Computed values

Crystal	Symmetry	Case	Functional	Remark	Result
monoclinic BaSrRhO3(100)	No. 12	slab thickness = 13.0 Å	r²SCAN+D3(BJ)	-	density of states N(E) averaged over approximately EF ± 0.2 eV 0.357 states/eV per atom
tetragonal RhAu8(001)	No. 139	slab thickness = 8.1 Å	r²SCAN	-	density of states N(E) averaged over approximately EF ± 0.2 eV 0.527 states/eV per atom
tetragonal TaNiAl2(110)	No. 123	slab thickness = 10.0 Å	r²SCAN+rVV10	-	density of states N(E) averaged over approximately EF ± 0.2 eV 0.443 states/eV per atom
tetragonal MnAlSi(001)	No. 129	slab thickness = 22.8 Å	r²SCAN	-	density of states N(E) averaged over approximately EF ± 0.2 eV 0.352 states/eV per atom; DOS spin polarization near EF 27.53 %; maximum atom-resolved spin moment 2.384 Bohr magnetons
ZrNiGa	P-62m	(10-10) surface, 17.7 Å film	r²SCAN+SOC	-	density of states N(E) averaged over approximately EF ± 0.2 eV 0.520 states/eV per atom
rhombohedral Cu3Al4(11-20)	No. 160	slab thickness = 4.1 Å	GGA-PBEsol	doubtful: the cells may differ in a second way, such as a distortion that only some of them made, so their differences needn't come from the stated change	density of states N(E) averaged over approximately EF ± 0.2 eV 0.401 states/eV per atom
Ga2Al	P4/mmm	-	GAM	doubtful: it relaxed to a cell whose proportions differ from the given one's by over 8%	density of states N(E) averaged over approximately EF ± 0.2 eV 0.410 states/eV per atom; ⟨vF⟩ 11.25 10⁵ m/s
tetragonal PtAu4Cu5(101)	No. 123	slab thickness = 11.0 Å	SCAN+rVV10	doubtful	density of states N(E) averaged over approximately EF ± 0.2 eV 0.393 states/eV per atom